{"formula": "Ga(NH₃)H₃", "sg": "P3̄", "xc": "HSE06+D3", "calculated energy gap [eV]": 6.43}
{"formula": "Na₃Dy₂(BO₃)₃", "sg": "Amm2", "xc": "r2SCAN meta-GGA", "crystal density [g cm⁻³]": 5.07, "E_hull (compound itself excluded from the hull) [meV atom⁻¹]": 11}